First-principles data

* Zr2Ni4ZnAl (P-3m1, No. 164): PET-OMat-S (machine-learned potential) incompressibility 145 GPa
* EuPtAgGe2 (I-4m2, No. 119): DFT (r2SCAN) (remark: not the ground state) incompressibility 94 GPa
* Sn3TeSe8 (R-3m, No. 166): HSE06+D3(BJ) incompressibility 37 GPa
* Sn3HgS4 (Cmmm, No. 65): PET-OMat-S (machine-learned potential) incompressibility 55 GPa